Crystal & Space group & System & Functional & Remark & Result \\
\hline
C20H14F4O4 & P-1 & at 2 GPa & HSE06+D3(BJ) & without LO-TO splitting & ω_max(Γ) 3296 cm^-1 \\
trigonal ZrSn2SSe5 & P3m1, No. 156 & - & DFT (LDA) & - & harmonic mean of the directional hole effective masses 0.794 m_e \\